{"formula": "ZnGePAs", "sg": "P3m1", "xc": "MACE-MPA-0 (machine-learned potential)", "lowest q = 0 optical phonon frequency ν_opt (minus sign if imaginary) [1/cm]": 73.13}